Computed values

PBEsol gives Heusler AlCo₂Nb (-1.5% uniaxial strain parallel to [001]) a D_calc of 7.758 g cm⁻³, a mean nearest-neighbour distance of 2.547 angstrom, a smallest first-neighbour distance of aluminum of 2.547 angstrom, a longest Al bond length in the first coordination shell of 2.547 angstrom and a mean lateral strain ε_lat of 0.516 %.
PBEsol predicts that Na8Ba2Bi3Sb in Pm has a D_calc of 4.499 g cm⁻³, a mean nearest-neighbour distance of 3.220 angstrom, a lattice parameter a of 9.385 angstrom, a b-axis length of 5.287 angstrom, a cell parameter along the c axis of 9.514 angstrom and a conventional unit cell angle β of 109.3 degrees.